Computed values

Calculations on 4H-Ag with PET-OMAD-S (machine-learned potential) yield an incompressibility of 113 GPa. As measured, Ag (Fm-3m) has a bulk modulus of 103.6 GPa.
Calculations on beta-ZnNi (space group #221) with DFT-PBE yield an average DOS within approximately ±0.2 eV of the Fermi level of 0.589 states/eV per atom and an average vF of 4.542 10⁵ m/s.
With DFT (LDA), we obtain for fluorite CdF2 (space group Fm-3m) a mh* (harmonic average over directions) of 2.809 m_0.
Calculations on AlInN2 (space group #166) with DFT-PBEsol yield a cell volume per atom of 10.4 Å³ per atom.